Relaxed structures from a DFT study of interstitial O near the interface of Al2O3 on Al0.25Ga0.75N(0001)

They can include metastable forms and reference structures, such as a clean host or a free molecule. Learned potentials proposed many of the starting structures, and made any amorphous part.

A periodic cell (Al71Ga56H4N75O80, charge +2), relaxed in r2SCAN:
286
Lattice="11.4785 0 0 -0.4415 11.47 0 -0.3357 -0.4538 23.5157" pbc="T T T"
N 8.704 2.398 0.147
N 2.523 3.997 0.12
N 10.94 4.796 0.102
N 7.842 5.509 0.067
N 0.8 10.096 0.067
N 6.572 0.13 0.179
N 0.343 1.683 0.202
N 4.705 6.302 0.199
N 6.921 8.592 0.19
Al 5.218 1.481 0.322
N 1.731 7.081 0.276
N 10.038 7.847 0.325
N 3.942 9.346 0.262
N 9.113 10.92 0.33
Ga 7.351 3.736 0.633
Ga 2.169 2.182 0.695
Ga 10.458 3.014 0.728
Ga 4.311 4.477 0.718
Ga 2.559 10.634 0.739
Ga 1.207 5.255 0.786
Ga 9.571 6.006 0.789
Ga 6.535 6.768 0.766
Al 3.479 7.585 0.831
Ga 0.349 8.351 0.836
Al 5.67 9.84 0.841
Ga 10.949 11.334 0.798
Al 8.278 0.712 0.874
Ga 8.667 9.091 0.894
N 5.597 1.329 2.188
N 2.069 2.188 2.709
N 10.478 2.984 2.696
N 7.407 3.732 2.671
N 4.283 4.498 2.707
N 6.512 6.788 2.736
N 3.385 7.579 2.731
N 5.669 9.899 2.745
N 2.509 10.651 2.74
N 8.303 0.655 2.777
N 1.232 5.303 2.754
N 9.616 6.01 2.755
N 0.379 8.284 2.787
N 8.723 9.077 2.819
N 10.956 11.361 2.755
N 4.908 1.127 3.235
Ga 0.276 1.705 3.347
Ga 2.514 3.979 3.342
Ga 4.73 6.329 3.346
Al 6.621 0.118 3.409
Ga 8.729 2.458 3.36
Ga 5.707 3.518 3.417
Ga 10.943 4.747 3.379
Ga 7.859 5.535 3.354
Al 1.673 7.041 3.372
Ga 10.06 7.794 3.382
Ga 6.954 8.567 3.403
Ga 3.874 9.378 3.35
Ga 0.761 10.064 3.4
Ga 9.191 10.862 3.405
Al 3.095 0.872 3.453
N 6.587 0.137 5.302
O 3.276 0.835 5.318
N 0.292 1.704 5.318
N 8.775 2.46 5.321
N 5.625 3.202 5.289
N 2.539 3.95 5.298
N 10.924 4.692 5.342
N 7.803 5.524 5.309
N 4.785 6.299 5.305
N 1.665 7.027 5.273
N 10.03 7.819 5.335
N 3.841 9.402 5.306
N 0.819 10.11 5.349
N 6.987 8.54 5.357
N 9.188 10.812 5.36
Ga 5.3 1.411 5.923
Ga 4.287 4.516 5.933
Ga 9.604 6.014 5.937
Al 6.526 6.79 5.92
Ga 3.422 7.574 5.929
Al 8.734 9.063 5.948
Ga 11.384 -0.108 5.994
Ga 8.339 0.657 5.98
Ga 1.976 2.269 6.036
Al 10.484 2.956 5.968
Ga 7.447 3.729 5.956
Ga 1.206 5.261 5.966
Ga 0.333 8.301 5.956
Ga 5.646 9.829 5.955
Al 2.516 10.551 5.984
N 5.146 1.429 7.83
N 4.263 4.485 7.848
N 6.53 6.792 7.801
N 8.751 9.083 7.838
N 2.563 10.597 7.844
N -0.058 -0.063 7.939
N 8.293 0.694 7.918
N 10.495 2.892 7.871
N 7.434 3.682 7.885
N 1.25 5.214 7.93
N 9.613 5.997 7.871
N 3.43 7.615 7.871
N 0.345 8.303 7.895
N 5.583 9.857 7.885
N 2.049 2.22 7.95
Ga 4.759 6.298 8.438
Ga 6.506 0.171 8.526
Ga 3.39 0.907 8.54
Al 8.75 2.435 8.501
Ga 5.623 3.228 8.463
Al 2.568 3.972 8.518
Ga 10.902 4.71 8.531
Ga 7.837 5.516 8.494
Ga 1.677 7.044 8.529
Ga 10.053 7.778 8.53
Ga 6.966 8.599 8.469
Al 3.857 9.361 8.502
Ga 9.195 10.861 8.537
Al 0.311 1.672 8.587
Ga 0.795 10.077 8.573
N 4.765 6.271 10.345
N 8.776 2.455 10.373
N 5.6 3.257 10.383
N 2.651 3.972 10.409
N 7.809 5.525 10.431
N 6.936 8.685 10.391
N 3.85 9.404 10.384
N 6.452 0.198 10.471
N 3.364 0.884 10.489
N 0.299 1.673 10.515
N 10.875 4.687 10.491
N 1.692 7.022 10.49
N 10.06 7.748 10.467
N 0.846 10.036 10.52
N 9.211 10.871 10.47
Ga 7.404 3.706 10.941
Ga 1.232 5.196 10.915
Al 4.383 4.554 11.007
Ga 6.5 6.852 10.987
Ga 3.491 7.588 11
Ga 8.744 9.094 11.029
Al 5.593 9.896 11.009
Ga 8.274 0.671 11.092
Ga 5.12 1.505 11.059
Ga 2.079 2.223 11.098
Al 10.456 2.923 11.076
Al 2.549 10.589 11.134
Ga -0.066 -0.194 11.217
Ga 9.538 6.001 11.197
Ga 0.336 8.246 11.17
H 8.282 0.654 12.623
O 1.173 4.991 12.735
O 6.6 7.333 12.744
O 5.337 9.9 12.742
O 7.336 3.354 12.764
O 4.756 4.765 12.754
O 3.874 7.467 12.794
O 9.069 8.948 12.841
O 4.726 2.028 12.858
O 10.406 2.975 12.89
O 2.591 10.784 12.918
O 1.864 2.425 13.002
O 9.005 6.096 13.017
O -0.247 10.721 13.006
O 0.237 7.869 13.058
Al 5.692 3.388 13.642
Al 8.158 7.635 13.581
Al 0.507 3.575 13.693
Al 5.323 8.285 13.716
Al 8.76 2.846 13.769
Al 3.994 6.02 13.821
Al 0.845 6.373 13.803
Al 4.168 10.732 13.843
Al 3.311 2.174 14.005
Al 10.574 9.182 13.973
Al 1.141 11.155 14.204
O 8.689 1.273 14.629
O -0.356 5.337 14.603
O 2.411 6.165 14.67
O 5.547 0.402 14.82
O 4.141 3.558 14.841
Al 9.342 5.694 14.804
O 6.965 8.558 14.768
O 5.104 6.767 14.935
O 4.239 9.302 14.872
O 3.097 0.69 15.004
O 9.613 7.592 14.991
O 0.438 0.799 15.074
O 6.688 2.914 15.096
O 9.034 3.946 15.071
O 0.75 9.642 15.125
O 9.473 10.187 15.135
Al 10.165 0.44 15.273
Al 7.046 1.086 15.447
O 0.874 3.354 15.42
O 7.535 5.855 15.519
Al 7.996 9.548 15.86
Al 6.514 7.23 16.024
Al 7.502 4.143 16.185
Al -0.108 4.743 16.345
Al 4.513 0.758 16.354
Al 2.358 6.355 16.436
O 7.263 11.016 16.427
Al 0.546 1.933 16.558
Al 4.35 3.876 16.584
Al 4.03 9.033 16.56
O 10.305 1.285 16.793
O 9.752 5.69 16.826
O 2.521 8.101 16.75
Al 0.993 9.107 16.775
O 0.739 6.151 16.887
Al 9.652 7.473 16.905
O 6.141 1.349 17.046
O 7.992 8.167 16.991
O 3.809 2.277 17.115
O 5.928 4.451 17.216
O 5.314 7.959 17.23
O 3.263 5.114 17.307
O 10.811 8.774 17.299
O 3.947 10.667 17.301
O -0.214 3.416 17.564
O 8.479 3.708 17.677
Al 7.15 0.301 17.945
O 1.518 1.343 18.001
Al 9.598 2.389 17.96
O 1.568 9.812 18.362
Al 9.079 5.254 18.555
O 8.473 1.116 18.668
Al 3.216 2.232 18.771
O 9.728 7.12 18.873
Al 5.06 7.595 18.944
Al 5.884 4.579 19.027
Al 10.266 9.204 18.964
Al 1.496 -0.087 19.082
O 5.891 10.711 19.099
O -0.65 10.924 19.149
O 2.091 3.597 19.229
Al 2.918 5.226 19.239
O 8.675 10.019 19.226
Al 4.076 10.576 19.203
Al 0.265 3.36 19.342
O 4.636 5.938 19.316
O 3.738 8.741 19.282
O 1.68 6.568 19.368
O 3.383 0.535 19.474
O 10.548 2.06 19.491
O 4.772 3.22 19.5
O 10.63 4.84 19.528
Al 1.94 8.372 19.525
Al 9.836 0.389 19.56
O 7.523 5.145 19.562
Al -0.182 6.58 19.696
Al 7.097 9.604 19.719
O 6.488 8.009 19.815
O 0.113 8.442 19.957
O 1.545 -0.343 21.001
O 6.684 1.986 21.209
O 0.531 3.51 21.231
O 3.034 5.042 21.182
O 3.968 10.549 21.193
O 9.283 0.528 21.295
Al 5.213 2.895 21.32
O 3.402 2.209 21.422
O 5.792 4.705 21.397
O 2.037 8.594 21.355
Al 3.142 0.382 21.466
O 8.909 3.766 21.47
Al 7.584 5.061 21.478
O 10.823 6.296 21.468
O 7.222 9.678 21.498
O 8.016 6.847 21.607
O 4.814 7.575 21.614
O 10.017 9.2 21.633
Al 0.457 9.514 21.613
Al 8.312 2.032 21.744
Al 2.226 3.555 21.732
Al 10.576 4.468 21.678
Al 6.618 7.992 21.746
Al 4.46 5.828 21.831
Al 3.66 8.937 21.895
Al 9.626 7.462 22.008
Al 8.739 10.394 22.019
H -0.004 1.203 22.695
H 5.926 10.988 22.689
H 1.359 6.649 22.77
N 3.131 0.439 23.487
N 5.251 2.797 23.463

A periodic cell (Al71Ga56H4N75O80), relaxed in r2SCAN:
286
Lattice="11.4785 0 0 -0.4415 11.47 0 -0.3357 -0.4538 23.5157" pbc="T T T"
N 3.5 0.883 -0.002
N 5.582 3.172 0.029
N 8.725 2.392 0.144
N 2.536 3.983 0.113
N 10.951 4.787 0.102
N 7.845 5.487 0.057
N 0.808 10.078 0.055
N 0.358 1.672 0.198
N 4.72 6.28 0.197
N 1.754 7.055 0.244
N 6.929 8.586 0.178
N 3.963 9.316 0.235
N 6.544 0.158 0.308
N 10.034 7.833 0.304
N 9.122 10.917 0.33
Al 5.182 1.453 0.716
Ga 2.186 2.166 0.718
Ga 10.475 3.001 0.743
Ga 7.351 3.714 0.68
Ga 2.589 10.615 0.726
Ga 4.326 4.455 0.761
Ga 1.225 5.234 0.79
Ga 9.571 5.991 0.796
Ga 6.545 6.757 0.775
Al 3.496 7.564 0.834
Ga 0.36 8.31 0.796
Ga 10.964 11.329 0.806
Al 8.289 0.716 0.878
Ga 8.673 9.085 0.894
Al 5.675 9.829 0.852
N 5.177 1.389 2.658
N 2.15 2.149 2.696
N 10.51 2.963 2.696
N 7.395 3.723 2.681
N 4.314 4.482 2.721
N 1.242 5.27 2.739
N 6.525 6.797 2.731
N 3.403 7.552 2.722
N 0.396 8.235 2.725
N 5.675 9.887 2.737
N 2.584 10.661 2.673
N 8.247 0.681 2.759
N 9.606 6.005 2.75
N 8.736 9.09 2.813
N 10.968 11.353 2.77
Al 6.504 0.18 3.331
Al 3.451 0.917 3.321
Ga 5.637 3.187 3.314
Ga 2.551 3.953 3.34
Ga 4.756 6.276 3.348
Ga 3.885 9.357 3.35
Ga 0.841 10.046 3.254
Ga 0.36 1.699 3.361
Ga 8.731 2.478 3.352
Ga 10.947 4.744 3.367
Ga 7.829 5.498 3.352
Al 1.695 7.003 3.352
Ga 10.075 7.795 3.362
Ga 6.961 8.576 3.405
Ga 9.169 10.889 3.39
N 1.104 9.683 5.104
N 6.508 0.183 5.234
N 3.426 0.884 5.233
N 1.706 6.935 5.25
N 0.257 1.849 5.313
N 8.765 2.495 5.318
N 5.641 3.215 5.274
N 2.55 3.932 5.294
N 10.912 4.756 5.331
N 7.8 5.546 5.308
N 4.803 6.305 5.306
N 10.021 7.836 5.32
N 3.921 9.371 5.3
N 7.019 8.559 5.357
N 9.127 10.864 5.35
Ga 8.224 0.712 5.934
Ga 5.166 1.435 5.896
Ga 2.088 2.15 5.943
Ga 7.394 3.747 5.921
Ga 4.313 4.501 5.885
Ga 1.236 5.2 5.948
Ga 9.579 6.041 5.92
Al 6.529 6.811 5.908
Ga 3.439 7.578 5.903
Ga 0.351 8.149 5.927
Al 8.747 9.095 5.944
Ga 5.671 9.862 5.923
Al 2.615 10.611 5.932
O 0.785 10.847 5.927
Al 10.464 3.051 5.956
Ga 11.104 0.214 6.111
N 4.262 4.499 7.829
N 6.529 6.817 7.798
N 8.751 9.123 7.84
N 2.61 10.598 7.849
N 8.258 0.73 7.895
N 5.149 1.458 7.851
N 2.041 2.224 7.928
N 10.476 2.947 7.87
N 7.428 3.717 7.876
N 1.246 5.231 7.929
N 9.607 6.04 7.865
N 3.434 7.626 7.862
N 0.344 8.332 7.859
N 5.598 9.881 7.873
N 11.321 0.034 8.029
Ga 5.619 3.244 8.443
Ga 4.753 6.301 8.412
Ga 6.48 0.204 8.512
Ga 3.389 0.922 8.515
Al 8.733 2.47 8.478
Al 2.567 3.97 8.479
Ga 10.897 4.754 8.516
Ga 7.833 5.539 8.474
Ga 1.682 7.068 8.503
Ga 10.056 7.819 8.512
Ga 6.963 8.622 8.451
Al 3.871 9.373 8.486
Ga 0.792 10.146 8.468
Al 0.309 1.747 8.597
Ga 9.134 10.904 8.571
N 4.762 6.285 10.334
N 8.769 2.48 10.363
N 5.598 3.28 10.381
N 2.648 3.991 10.391
N 7.809 5.55 10.422
N 6.933 8.703 10.386
N 3.855 9.415 10.381
N 6.446 0.214 10.474
N 3.359 0.903 10.488
N 0.296 1.717 10.531
N 10.868 4.718 10.487
N 1.687 7.044 10.477
N 10.056 7.779 10.458
N 0.835 10.068 10.47
N 9.179 10.899 10.505
Ga 7.397 3.732 10.926
Ga 1.232 5.214 10.89
Ga 5.113 1.524 11.036
Al 4.377 4.571 10.988
Ga 6.495 6.872 10.966
Ga 3.49 7.603 10.98
Ga 8.734 9.113 11.026
Al 5.589 9.914 11.001
Ga 8.251 0.708 11.097
Ga 2.084 2.245 11.082
Al 10.447 2.955 11.067
Ga 0.338 8.282 11.134
Al 2.541 10.606 11.1
Ga -0.068 -0.169 11.183
Ga 9.536 6.028 11.18
H 8.242 0.742 12.629
O 4.737 4.769 12.749
O 1.167 5.001 12.72
O 6.594 7.339 12.734
O 5.339 9.908 12.741
O 7.336 3.39 12.761
O 3.868 7.478 12.784
O 9.062 8.955 12.841
O 4.737 2.03 12.858
O 10.402 2.992 12.887
O 2.586 10.784 12.902
O 1.875 2.438 13.001
O 9.005 6.108 13.013
O 0.233 7.883 13.042
O -0.246 10.726 12.987
Al 5.692 3.397 13.631
Al 8.152 7.639 13.569
Al 0.515 3.578 13.677
Al 5.318 8.292 13.703
Al 8.755 2.855 13.76
Al 3.985 6.032 13.807
Al 0.838 6.383 13.782
Al 4.162 10.738 13.836
Al 3.322 2.174 13.995
Al 10.575 9.191 13.95
Al 1.142 11.155 14.181
O 8.697 1.283 14.635
O -0.356 5.353 14.6
O 2.402 6.173 14.66
O 5.552 0.398 14.821
O 4.149 3.552 14.845
Al 9.34 5.702 14.8
O 6.964 8.559 14.764
O 5.1 6.771 14.924
O 4.236 9.305 14.869
O 3.107 0.688 14.993
O 9.606 7.597 14.994
O 0.445 0.804 15.059
O 6.693 2.912 15.087
O 9.035 3.952 15.065
O 0.754 9.65 15.12
O 9.479 10.191 15.125
Al 10.174 0.444 15.264
Al 7.05 1.085 15.442
O 0.868 3.357 15.408
O 7.526 5.851 15.523
Al 8.005 9.543 15.851
Al 6.51 7.23 16.015
Al 7.504 4.138 16.186
Al -0.112 4.74 16.336
Al 4.518 0.755 16.357
Al 2.354 6.353 16.429
O 7.27 11.011 16.418
Al 0.56 1.928 16.555
Al 4.354 3.869 16.588
Al 4.031 9.029 16.559
O 2.515 8.101 16.739
O 10.319 1.274 16.789
O 9.749 5.691 16.823
Al 0.993 9.119 16.773
O 0.739 6.14 16.892
Al 9.652 7.474 16.911
O 6.154 1.344 17.043
O 7.99 8.167 16.987
O 3.817 2.271 17.126
O 5.935 4.426 17.228
O 5.312 7.947 17.224
O 3.271 5.119 17.293
O 10.812 8.78 17.3
O 3.957 10.662 17.299
O -0.206 3.407 17.552
O 8.491 3.699 17.67
Al 7.164 0.294 17.94
O 1.517 1.323 17.993
Al 9.615 2.383 17.955
O 1.575 9.81 18.361
Al 9.081 5.245 18.558
O 8.488 1.11 18.659
Al 3.272 2.234 18.809
O 9.729 7.12 18.868
Al 5.071 7.578 18.945
Al 10.278 9.205 18.976
Al 1.524 -0.084 19.1
Al 5.893 4.543 19.051
O 5.903 10.707 19.092
O 2.108 3.59 19.206
Al 2.928 5.22 19.242
O 8.682 10.021 19.202
Al 4.088 10.57 19.214
O -0.629 10.919 19.182
Al 0.282 3.359 19.334
O 4.651 5.915 19.305
O 3.747 8.729 19.263
O 1.692 6.561 19.359
O 3.403 0.525 19.468
O 10.562 2.058 19.484
O 4.792 3.185 19.52
O 10.645 4.839 19.496
Al 1.95 8.366 19.52
Al 9.85 0.388 19.563
O 7.53 5.122 19.57
Al -0.175 6.571 19.687
Al 7.11 9.602 19.719
O 6.501 8.008 19.8
O 0.125 8.428 19.949
O 1.585 -0.346 21.016
O 6.711 1.978 21.21
O 0.548 3.519 21.215
O 3.042 5.033 21.172
O 3.989 10.526 21.185
O 9.295 0.52 21.29
O 2.052 8.586 21.34
O 3.407 2.2 21.417
Al 5.226 2.842 21.41
O 5.793 4.665 21.411
Al 3.187 0.374 21.539
O 8.93 3.757 21.462
Al 7.588 5.037 21.506
O 10.82 6.284 21.451
O 7.235 9.67 21.493
O 8.014 6.832 21.592
O 4.827 7.546 21.586
O 10.018 9.191 21.609
Al 0.475 9.513 21.618
Al 2.24 3.547 21.748
Al 10.59 4.458 21.7
Al 6.626 7.984 21.748
Al 8.33 2.028 21.762
Al 4.47 5.801 21.845
Al 3.678 8.913 21.888
Al 9.622 7.451 21.995
Al 8.747 10.389 22.026
H 0.015 1.191 22.692
H 1.404 6.607 22.738
H 6.24 -0.313 22.798

A periodic cell (Al71Ga56H4N75O80, charge +2, net moment 2 μB), relaxed in r2SCAN:
286
Lattice="11.4785 0 0 -0.4415 11.47 0 -0.3357 -0.4538 23.5157" pbc="T T T"
N 8.71 2.403 0.142
N 2.529 3.994 0.123
N 10.944 4.795 0.103
N 7.851 5.526 0.05
N 0.8 10.098 0.066
N 0.359 1.685 0.215
N 4.714 6.317 0.182
N 6.921 8.607 0.189
N 6.532 0.167 0.279
Al 5.205 1.535 0.338
N 1.732 7.078 0.274
N 10.04 7.854 0.325
N 3.942 9.346 0.262
N 9.104 10.932 0.337
Ga 7.363 3.754 0.62
Ga 2.19 2.178 0.713
Ga 10.466 3.012 0.73
Ga 4.317 4.5 0.711
Ga 2.56 10.629 0.737
Ga 1.212 5.25 0.788
Ga 9.578 6.011 0.788
Ga 6.54 6.775 0.758
Al 3.48 7.583 0.825
Ga 0.352 8.351 0.836
Ga 10.95 11.337 0.796
Al 8.272 0.727 0.877
Ga 8.667 9.096 0.893
Al 5.66 9.833 0.859
N 5.27 1.878 2.247
N 2.156 2.141 2.735
N 10.499 2.959 2.7
N 7.455 3.768 2.655
N 4.287 4.556 2.698
N 6.524 6.772 2.728
N 3.379 7.565 2.724
N 2.491 10.604 2.734
N 8.217 0.665 2.773
N 1.239 5.28 2.755
N 9.634 6.014 2.753
N 0.38 8.273 2.786
N 8.725 9.08 2.821
N 5.668 9.816 2.758
N 10.942 11.361 2.754
N 5.05 0.955 3.104
Ga 0.324 1.694 3.348
Ga 5.717 3.498 3.334
Ga 2.547 3.971 3.336
Ga 4.738 6.334 3.346
Al 3.196 0.794 3.45
Ga 8.726 2.466 3.356
Ga 10.949 4.735 3.376
Ga 7.877 5.532 3.351
Al 1.673 7.024 3.368
Ga 10.068 7.792 3.382
Ga 6.973 8.518 3.411
Ga 3.855 9.339 3.352
Ga 0.75 10.054 3.397
Ga 9.177 10.871 3.396
Al 6.649 -0.04 3.484
N 5.635 3.197 5.243
N 6.557 0.111 5.33
O 3.32 0.814 5.306
N 0.303 1.698 5.316
N 8.775 2.451 5.315
N 2.55 3.944 5.294
N 10.927 4.684 5.34
N 7.812 5.524 5.308
N 4.793 6.3 5.307
N 1.665 7.017 5.27
N 10.032 7.819 5.335
N 3.836 9.384 5.308
N 0.818 10.107 5.347
N 6.991 8.532 5.364
N 9.177 10.816 5.352
Ga 5.295 1.431 5.925
Ga 7.437 3.726 5.938
Ga 4.309 4.505 5.913
Ga 9.609 6.009 5.936
Al 6.533 6.78 5.925
Ga 3.421 7.556 5.933
Al 8.736 9.06 5.95
Ga 11.383 -0.111 5.99
Ga 8.332 0.659 5.983
Ga 1.988 2.264 6.025
Al 10.488 2.948 5.962
Ga 1.212 5.25 5.961
Ga 0.336 8.294 5.955
Ga 5.632 9.796 5.98
Al 2.519 10.536 5.987
N 5.15 1.429 7.83
N 4.271 4.479 7.836
N 6.535 6.786 7.804
N 8.754 9.08 7.838
N 2.566 10.591 7.846
N -0.058 -0.068 7.934
N 8.291 0.69 7.916
N 2.055 2.212 7.942
N 10.498 2.886 7.866
N 7.436 3.678 7.874
N 1.254 5.207 7.927
N 9.618 5.993 7.87
N 3.431 7.607 7.874
N 0.348 8.298 7.894
N 5.582 9.846 7.9
Ga 4.763 6.289 8.437
Ga 6.505 0.167 8.527
Ga 3.394 0.903 8.54
Al 8.752 2.434 8.495
Ga 5.628 3.227 8.463
Al 2.576 3.967 8.511
Ga 10.907 4.704 8.528
Ga 7.842 5.508 8.492
Ga 1.678 7.036 8.529
Ga 10.057 7.773 8.53
Ga 6.972 8.59 8.476
Al 3.855 9.352 8.51
Ga 9.196 10.858 8.538
Al 0.315 1.668 8.582
Ga 0.796 10.072 8.572
N 4.768 6.266 10.345
N 8.779 2.452 10.368
N 5.605 3.255 10.382
N 2.656 3.968 10.403
N 7.813 5.521 10.43
N 6.941 8.681 10.395
N 3.851 9.4 10.389
N 6.454 0.195 10.471
N 3.368 0.88 10.488
N 0.303 1.67 10.511
N 10.88 4.683 10.488
N 1.694 7.017 10.489
N 10.063 7.745 10.466
N 0.849 10.033 10.519
N 9.214 10.869 10.469
Ga 7.408 3.703 10.94
Ga 1.236 5.191 10.912
Al 4.387 4.551 11.007
Ga 6.504 6.847 10.989
Ga 3.494 7.582 11.002
Ga 8.749 9.091 11.03
Al 5.596 9.892 11.01
Ga 8.277 0.669 11.091
Ga 5.123 1.504 11.059
Ga 2.083 2.22 11.096
Al 10.46 2.92 11.073
Al 2.552 10.586 11.136
Ga -0.063 -0.197 11.216
Ga 9.543 5.997 11.197
Ga 0.339 8.243 11.17
H 8.288 0.654 12.622
O 1.178 4.991 12.733
O 6.604 7.331 12.745
O 5.342 9.9 12.743
O 7.34 3.352 12.763
O 4.761 4.764 12.753
O 3.88 7.465 12.794
O 9.074 8.948 12.841
O 4.728 2.03 12.858
O 10.41 2.975 12.888
O 2.595 10.785 12.919
O 1.868 2.425 12.999
O 9.011 6.096 13.016
O -0.242 10.721 13.005
O 0.243 7.869 13.057
Al 5.696 3.388 13.643
Al 8.162 7.635 13.582
Al 0.511 3.575 13.692
Al 5.328 8.284 13.717
Al 8.765 2.849 13.77
Al 4 6.018 13.823
Al 0.851 6.373 13.801
Al 4.174 10.733 13.844
Al 3.314 2.178 14.006
Al 10.579 9.183 13.974
Al 1.145 11.157 14.204
O 8.692 1.275 14.627
O -0.35 5.336 14.601
O 2.416 6.166 14.669
O 5.551 0.405 14.819
O 4.147 3.56 14.844
Al 9.348 5.695 14.806
O 6.97 8.56 14.768
O 5.109 6.768 14.938
O 4.245 9.303 14.872
O 3.1 0.694 15.005
O 9.62 7.594 14.99
O 0.442 0.801 15.072
O 6.693 2.918 15.097
O 9.039 3.947 15.071
O 0.754 9.643 15.124
O 9.477 10.189 15.133
Al 10.169 0.443 15.272
Al 7.05 1.089 15.445
O 0.881 3.355 15.418
O 7.541 5.858 15.52
Al 7.999 9.551 15.859
Al 6.52 7.232 16.026
Al 7.506 4.146 16.188
Al -0.1 4.745 16.343
Al 4.516 0.763 16.355
Al 2.365 6.359 16.435
O 7.267 11.02 16.427
Al 0.553 1.935 16.557
Al 4.357 3.879 16.589
Al 4.036 9.037 16.561
O 2.526 8.105 16.749
O 10.311 1.288 16.791
O 9.76 5.694 16.824
Al 0.998 9.111 16.775
O 0.746 6.154 16.885
Al 9.659 7.477 16.904
O 6.147 1.354 17.044
O 7.999 8.171 16.99
O 3.815 2.281 17.12
O 5.934 4.456 17.223
O 5.32 7.964 17.231
O 3.27 5.12 17.308
O 10.815 8.78 17.299
O 3.951 10.672 17.3
O -0.208 3.419 17.562
O 8.487 3.711 17.676
Al 7.156 0.309 17.944
O 1.521 1.345 18
Al 9.606 2.392 17.958
O 1.572 9.815 18.363
Al 9.088 5.259 18.55
O 8.481 1.119 18.667
Al 3.229 2.239 18.78
O 9.736 7.127 18.87
Al 5.066 7.606 18.947
Al 5.891 4.589 19.039
Al 10.269 9.208 18.964
Al 1.501 -0.082 19.082
O 5.893 10.724 19.098
O -0.644 10.928 19.15
O 2.096 3.603 19.226
Al 2.921 5.231 19.239
O 8.679 10.024 19.234
Al 4.082 10.584 19.201
Al 0.272 3.365 19.34
O 4.638 5.95 19.32
O 3.742 8.75 19.282
O 1.685 6.575 19.37
O 3.388 0.536 19.473
O 10.554 2.065 19.49
O 4.777 3.227 19.505
O 10.639 4.846 19.525
Al 1.944 8.379 19.527
Al 9.844 0.394 19.561
O 7.536 5.16 19.555
Al -0.177 6.586 19.698
Al 7.098 9.623 19.728
O 6.493 8.027 19.816
O 0.115 8.448 19.963
O 1.55 -0.337 21.003
O 6.694 1.988 21.2
O 0.537 3.516 21.231
O 3.04 5.043 21.181
O 3.978 10.557 21.199
O 9.294 0.536 21.297
Al 5.226 2.905 21.331
O 3.399 2.208 21.415
O 5.807 4.725 21.37
O 2.042 8.602 21.355
Al 3.149 0.386 21.468
O 8.915 3.775 21.466
Al 7.596 5.079 21.47
O 10.823 6.301 21.469
O 7.213 9.702 21.508
O 8.02 6.868 21.602
O 4.819 7.587 21.607
O 10.015 9.211 21.638
Al 0.458 9.521 21.612
Al 8.32 2.041 21.737
Al 2.232 3.555 21.734
Al 10.582 4.472 21.679
Al 6.62 8.009 21.746
Al 4.47 5.838 21.813
Al 3.665 8.944 21.894
Al 9.63 7.472 22.007
Al 8.738 10.405 22.023
H 0.027 1.21 22.708
H 6.311 -0.419 22.78
H 1.357 6.643 22.768
N 5.257 2.832 23.41
N 3.143 0.439 23.492
